Computed values

ZrHfO₄ (space group Pc, monoclinic), Ga–La complex (Ga_Hf–La_Zr), polar orthorhombic phase, Hf and Zr in alternate (001) planes, charge -1, spin 1/2, about C1 symmetry, nucleus: O with 1 Hf at 2.12 Å, 1 O at 2.13 Å and 2 Zr at 2.15 to 2.19 Å, with the most spin
functional: HSE06 hybrid DFT
remark: this charge is never the stable one
principal ¹⁷O hyperfine value (smallest in size): 13.2 MHz
principal ¹⁷O hyperfine value (middle in size): 14.3 MHz
principal ¹⁷O hyperfine value (largest in size): -236 MHz
core-polarization part of the isotropic ¹⁷O hyperfine coupling: 71.6 MHz

wurtzite ZnO (space group P6₃mc, hexagonal), substitutional Pd impurity at the Zn site, charge 0, spin 1, about Cs symmetry, nucleus: O with 3 Zn at 1.93 to 1.97 Å and 1 Pd at 2.13 Å, 2.13 Å from the atom with the most spin, mean of 2 alike
functional: HSE06 hybrid DFT
principal ¹⁷O hyperfine value (smallest in size): -3.10 MHz
principal ¹⁷O hyperfine value (middle in size): -7.97 MHz
principal ¹⁷O hyperfine value (largest in size): -25.1 MHz
core-polarization part of the isotropic ¹⁷O hyperfine coupling: 6.90 MHz

B1 MgO, substitutional Hf impurity at the Mg site, charge 0, spin 1, about C2h symmetry, nucleus: O with 5 Mg at 2.04 to 2.13 Å and 1 Hf at 2.19 Å, 2.19 Å from the atom with the most spin, mean of 2 alike
functional: HSE06 hybrid DFT
principal ¹⁷O hyperfine value (smallest in size): -5.02 MHz
principal ¹⁷O hyperfine value (middle in size): -5.29 MHz
principal ¹⁷O hyperfine value (largest in size): -15.3 MHz
core-polarization part of the isotropic ¹⁷O hyperfine coupling: 1.69 MHz

hexagonal La₂O₃, Ge–Si complex (Ge_La–Si_La), charge +1, spin 1/2, about C1 symmetry, nucleus: O with 5 La at 2.42 to 2.81 Å, 3.3 Å from the atom with the most spin, mean of 2 alike
functional: HSE06 hybrid DFT
remark: this charge is never the stable one
principal ¹⁷O hyperfine value (smallest in size): -6.76 MHz
principal ¹⁷O hyperfine value (middle in size): -6.81 MHz
principal ¹⁷O hyperfine value (largest in size): -18.7 MHz
core-polarization part of the isotropic ¹⁷O hyperfine coupling: 3.26 MHz

monoclinic HfO₂, C–Sr complex (C_O–Sr_Hf), charge -1, spin 1/2, on the O site with 3 Hf at a mean 2.08 Å, about C1 symmetry, nucleus: O with 1 C at 1.47 Å and 3 Hf at 2.19 to 2.24 Å, 1.47 Å from the atom with the most spin
functional: HSE06 hybrid DFT
principal ¹⁷O hyperfine value (smallest in size): 0.62 MHz
principal ¹⁷O hyperfine value (middle in size): 2.51 MHz
principal ¹⁷O hyperfine value (largest in size): -31.9 MHz
core-polarization part of the isotropic ¹⁷O hyperfine coupling: 7.73 MHz

rutile TiO₂, substitutional Tc impurity at the Ti site, charge -2, spin 3/2, about Cs symmetry, nucleus: O with 2 Ti at 1.93 to 1.95 Å and 1 Tc at 2.00 Å, 2.0 Å from the atom with the most spin
functional: HSE06 hybrid DFT
remark: this charge is never the stable one
principal ¹⁷O hyperfine value (smallest in size): -0.06 MHz
principal ¹⁷O hyperfine value (middle in size): -0.21 MHz
principal ¹⁷O hyperfine value (largest in size): 3.64 MHz
core-polarization part of the isotropic ¹⁷O hyperfine coupling: 1.30 MHz

C-type Y₂O₃, oxygen–yttrium divacancy (V_O–V_Y), charge -2, spin 1/2, on the Y site with 6 O at a mean 2.28 Å, about C1 symmetry, nucleus: O with 4 Y at 2.25 to 2.35 Å, 2.35 Å from the atom with the most spin
functional: HSE06 hybrid DFT
principal ¹⁷O hyperfine value (smallest in size): -8.81 MHz
principal ¹⁷O hyperfine value (middle in size): -8.96 MHz
principal ¹⁷O hyperfine value (largest in size): -16.6 MHz
core-polarization part of the isotropic ¹⁷O hyperfine coupling: 1.64 MHz

m-ZrO₂, Mg–Y complex (Mg_Zr–Y_Zr), charge 0, spin 1/2, about C1 symmetry, nucleus: O with 3 Zr at 2.07 to 2.14 Å, 2.6 Å from the atom with the most spin
functional: HSE06 hybrid DFT
principal ¹⁷O hyperfine value (smallest in size): -0.12 MHz
principal ¹⁷O hyperfine value (middle in size): -0.21 MHz
principal ¹⁷O hyperfine value (largest in size): -19.5 MHz
core-polarization part of the isotropic ¹⁷O hyperfine coupling: 5.24 MHz